Simulation summary

Task: estimate the HSE result for the F_O defect in melt-quenched amorphous InGaZnO₄ (quench rate: 3 K/ps) (at an O site originally bonded to Ga at 1.84 Å, In at 2.06 Å, In at 2.12 Å) (remark: a learned potential made the glass; not checked against measurements; one site in one model).
Answer: charge-state transition level (1-/1+) under the CBM -0.81 eV